Calculations on a loss peak (mostly the O-H stretch of OH bonded to Si) in the infrared difference spectrum (after less before, reacting groups only, field normal to the surface, 20 cm-1 line width) of the step O-SiMe3* + Sn(NMe2)4 → O-Sn(NMe2)3* + SiMe3(NMe2) (earlier: SiMe3(NMe2) binds at O-H and loses NMe2 as HNMe2) on alpha-cristobalite SiO2 (101) surface carrying 4.9 × 10¹⁴ single silanols/cm² (slab model with a cell area of 1.6 nm²) with r²SCAN+rVV10 (remark: not checked against measurements; the product may have lower forms) yield an equivalent single-line IR intensity of the bleach (peak-height basis, per cell) of 29 km/mol.
With rev-vdW-DF2, we obtain for the reaction AlI3* → AlI2* + I* on Al/Rh-terminated RhAl(110) precovered with 15.8 Rh per nm² (1.01 nm² cell) (remark: this method missed its lab check on clean surfaces' barriers; the surface itself rearranges; a bond is so stretched that an adsorbate may be little more than its pieces; an adsorbed state may be short-lived; it may split as it lands; a ligand has nearly left the adsorbed molecule) an intrinsic activation energy of the surface step, from the adsorbed reactant of 0.29 eV.
With r2SCAN meta-GGA, we obtain for an O atom (bonded to 3 In; 2.98 Å from the defect) at an O vacancy with one H 2.0 Å away (charge -1; as H on metal; the missing O was bonded to 1 In, 1 Ga and 1 Zn; the metals nearest to the vacant site are Zn at 1.6 Å, Ga at 1.7 Å, In at 2.3 Å, Zn at 3.4 Å and In at 3.4 Å) in a-In–Ga–Zn–O with cation ratio In:Ga:Zn = 5:1:6 (remark: such values missed their lab check; a learned potential made the glass; it may ionize in a larger cell; metals trap two of the electrons, and in HSE06 such forms are almost never as stable as charge +1; the sign means little, as η is near 1) a NQCC C_Q for ¹⁷O of 3.39 MHz and an EFG asymmetry parameter η of 0.90.
Calculations on H2O on Ru(0001) with 1.9 preadsorbed MeCp ligands per nm² (periodic surface cell of 1.59 square nanometres) with rev-vdW-DF2 yield a net Bader charge of the adsorbate of -0.02 e, an adsorbate-induced work function change of -0.07 eV and a wavenumber of the stiffest harmonic adsorbate mode of 3490 cm-1.
With r²SCAN+rVV10, we obtain for one Sc atom on free-standing monolayer 1H-MoTe2 with one Mo vacancy (remark: not checked against measurements; a trap on the path costs more to leave; leaving the opening costs more) an activation energy for penetration of the sheet from the site where it lands of 0.18 eV.
Calculations on a Ga-site vacancy paired with Sc on the Ga site in GaN (charge -2, spin 1/2, about C1 symmetry, nucleus: N with 4 Ga at 1.95 to 1.96 Å, 2.97 Å from the atom with the most spin, the higher in isotropic coupling's size of 2 such) with r²SCAN on HSE06 geometries yield a ¹⁴N quadrupole coupling constant e²qQ/h of 0.06 MHz and a local spin population from Voronoi analysis of 0.038 electrons.
Calculations on an adatom of Pt on free-standing monolayer GaS with r²SCAN+rVV10 yield a thermodynamically stable charge state with the Fermi level at mid-gap of 0.00 e.
Calculations on an O atom (bonded to 4 Zn; 3.00 Å from the defect) at an O vacancy holding two H (charge +2; as one H on metal and a hydroxyl; the missing O was bonded to 4 Zn; nearest metals Zn at 1.8 Å, Zn at 1.9 Å, Zn at 2.1 Å, Zn at 2.4 Å and Zn at 3.4 Å) in amorphous Ga-Zn oxide (Ga:Zn = 1:2) with r2SCAN meta-GGA (remark: not checked against measurements; a learned potential made the glass; without the cell's charged background, about 0.2 eV higher per unit of positive charge; with the core hole its sign may differ) yield an initial-state O 1s binding energy relative to the average for oxygen in the defect-free film of 0.04 eV and an O 1s binding energy shift in the initial-state approximation, relative to the same atom without the defect of 0.15 eV.
With binary-encounter-Bethe (BEB) theory on G0W0 levels//ωB97X-D3(BJ), we obtain for gaseous Ge(vinyl)2 (name: divinylgermanium) (remark: this method missed its lab check) a total electron-impact ionization cross section at the peak of 14.7 Å².
Calculations on a gain peak (mostly the antisymmetric N-H stretch of weakly hydrogen-bonded NH2 bonded to Si) in the infrared difference spectrum (after less before, reacting groups only, field normal to the surface, 20 cm-1 line width) of the step N-H* + Ru(EtCp)(dmpd) → N-Ru(EtCp)* + Hdmpd (dmpd = 2,4-dimethylpentadienyl) on β-Si3N4(0001) with 6.0 NH2 and 6.0 NH per nm² (1.5 nm² cell) with r²SCAN+rVV10 (remark: such values missed their lab check in r2SCAN+rVV10; the product may have lower forms) yield a harmonic vibrational frequency of 3586 cm-1.
Calculations on a shorted capacitor of polar (Pca21) Hf0.5Zr0.5O2 (001) on Ti-ended TiN(111) and under Al(111) (8 cation planes thick, ordered alloy, rock-salt TiN and fcc Al strained to fit the film, abrupt single-domain model, polarization counted from cubic fluorite, polarized toward the top interface, planes counted from the interface that the polarization points away from) with r²SCAN+rVV10 (remark: not checked against measurements; the top electrode is strained by up to 6.9%; an electrode reconstructed) yield a mean Bader charge per cation in cation plane 1 of 2.23 e, a mean Bader charge per cation in cation plane 2 of 2.66 e, a mean Bader charge per cation in cation plane 3 of 2.67 e, a mean Bader charge per cation in cation plane 4 of 2.67 e, a mean Bader charge per cation in cation plane 5 of 2.67 e and a mean Bader charge per cation in cation plane 6 of 2.67 e.
Calculations on an In atom (neighbours O at 2.13, 2.16, 2.21, 2.22, 2.25 and 2.29 Å; nearest metal Zn at 3.09 Å; 4.9 Å from the defect) at an O vacancy with one H 2.3 Å away (charge 0; as H on metal; the missing O was bonded to 3 In; the metals nearest to the vacant site are In at 1.9 Å, In at 2.1 Å, In at 2.2 Å, In at 2.9 Å and In at 3.3 Å) in amorphous indium zinc oxide with an atomic In:Zn ratio of 5:1 with LAK on r²SCAN geometries (remark: not checked against measurements; a learned potential made the glass; it may ionize in a larger cell; the isotropic part lacks core polarization; this form is never the stable one in HSE06) yield an isotropic hyperfine interaction with the indium-115 nucleus of 77.2 MHz, a ¹¹⁵In hyperfine coupling tensor principal component (smallest in magnitude) of 74.5 MHz, a principal value of A(¹¹⁵In) with the second-largest magnitude of 74.9 MHz and a largest-magnitude principal value of the ¹¹⁵In hyperfine tensor of 82.2 MHz.
With PBEsol on HSE06 geometries, we obtain for interstitial H paired with a P-site vacancy in GaP (charge +1, spin 1/2, about Cs symmetry, nucleus: Ga with 3 P at 2.31 to 2.32 Å, 4.03 Å from the atom with the most spin, mean of 2 alike) (remark: this charge is never the stable one; the isotropic part lacks core polarization) an isotropic hf interaction constant a of ⁶⁹Ga of 66.9 MHz and an axial hyperfine coupling constant b of ⁶⁹Ga (with A∥ = a + 2b) of 18.5 MHz.
Calculations on NbAl3 in I4/mmm (tI8 D0₂₂, stretched along [111] under uniaxial stress) with r2SCAN meta-GGA (remark: past the first instability in r2SCAN) yield a lateral strain normal to both the tensile axis and [1-10] at 15% elongation of -2.9 %, a lateral strain normal to both the tensile axis and [1-10] at 17.5% elongation of -3.5 %, a lateral strain normal to both the tensile axis and [1-10] at 20% elongation of -4.1 %, a lateral strain normal to both the tensile axis and [1-10] at 22.5% elongation of -4.8 %, a lateral strain normal to both the tensile axis and [1-10] at 25% elongation of -5.3 % and a lateral strain normal to both the tensile axis and [1-10] at 27.5% elongation of -6.1 %.
Calculations on Ta on the Ge site in rutile GeO2 (ground-state configuration in each charge state) with DD-r²SCAN (remark: the supercell may bias an open shell's anisotropy; not checked against measurements) yield a biaxial strain coefficient of the formation energy, (001) plane, tensile strain positive, charge state q = 0 of -99 meV/% and a strain derivative of the defect formation energy under uniaxial tension along [100], charge state 0 of -26 meV/%.
Calculations on an O atom (bonded to 1 In and 2 Zn; 2.92 Å from the defect) at an O vacancy with one H 2.4 Å away (charge -1; as H on metal; the missing O was bonded to 2 In, 1 Ga and 1 Zn; the metals nearest to the vacant site are In at 1.7 Å, Ga at 1.9 Å, Zn at 2.3 Å, In at 2.6 Å and Zn at 3.4 Å) in a-In–Ga–Zn–O with cation ratio In:Ga:Zn = 1:3:6 with HSE06 on r²SCAN geometries (remark: such values missed their lab check; a learned potential made the glass; it may ionize in a larger cell; metals trap two of the electrons, and in HSE06 such forms are almost never as stable as charge +1) yield a NQCC C_Q for ¹⁷O of 5.45 MHz.